Calculated properties

Q: What does DD-RSH-CAM give for InGa15N16 in P3m1 (against: water)?
A: The computed Eg (DD-RSH-CAM) is 3.38 eV.